Calculated properties

(101) surface of α-cristobalite SiO$_2$ with 4.9 Q³ silanols/nm², band of the Si-O stretch of O bonded to Hf and Si (mixed with the Hf-O stretch of O bonded to Hf and Si; one mode per cell) at the reacting site after the step O-HfCl3* + O → O-HfOCl2* + Cl (earlier: HfCl4 binds at O-H and loses Cl as HCl), 1.6 nm² per periodic cell
functional: DFT-PBEsol
remark: not checked against measurements; the product may have lower forms
out-of-plane IR intensity per cell: 26 km/mol